Simulation summary

Compound, Symmetry, Case, Method, Average DOS within approximately ±0.4 eV of the Fermi level [states/eV per atom]
Mo4Cr5, I4/mmm, -, LDA, 0.865
Sc2NiAl8, P4/mmm, "Zr substituting for Sc, 1 in 8", PBEsol, 0.331
Ge5Te6, C2/m, "substitutional Sb on the Ge site (site 2 of 3), 1 in every 15 substituted", r2SCAN, 0.421
La2PtCu3Al4, P-4m2, "substitutional Tl on the Al site (site 2 of 3), 1 in every 16 substituted", HSE06, 0.527